DFT results

At the hybrid DFT (HSE06) level, a slab model of the (001) surface of BaMg₂Au (around 13 Å in thickness, indices relative to the ordered structure's axes, outermost Mg exchanged for In) shows a WF of 3.64 eV.
At the DFT (r2SCAN) level, a Ge_Sn⁰ center in SnGe₇ in C2/m (simulation box of 32 atoms) shows a mean outward displacement of first-shell atoms from the defect site of -0.119 angstrom and a largest displacement of a host atom of 0.129 angstrom.
At the hybrid DFT (HSE06) level, a Co_Rh center in Ir₃Rh₂ in I4/mmm (site fraction 1/10) shows an energy of substitution of -0.38 eV.
At the DFT (r2SCAN) level, a Hg_In center in Y₂IrIn in P4/mmm (site fraction 1/8) shows a lattice constant a of 3.444 angstrom, a c-axis length of 7.847 angstrom, a mean dopant-site bond length (CN = 14) of 3.432 angstrom and an atomic volume change ΔΩ/Ω0 of -0.452 %.